Calculated properties

HSE06-D3(BJ)//r2SCAN+rVV10 gives the reaction [C2H3O2]* + MoCl5 → Cl* + [C2H3O2]MoCl4* at a full inhibitor layer of acetic acid (bound by AcOH + OH* → C2H3O2* + H2O; 5.7 per nm²) on wurtzite CoO(0001) with 5.7 bridging OH per nm² (a model of cobalt's native oxide) (1.40 nm² cell) (remark: not checked against measurements; from a constrained structure, not a true saddle; its electronic state is in doubt; the adsorbed precursor is ionized, so this holds only at about one per cell) an activation energy E_a referenced to the adsorbed state of 0.85 eV.
RPBE gives Cu [Fm-3m] (in tension along [110], other stresses relaxed) (remark: the same calculation in r2SCAN missed its lab check) a theoretical tensile strength, taken at the first true-stress peak of 4.43 GPa.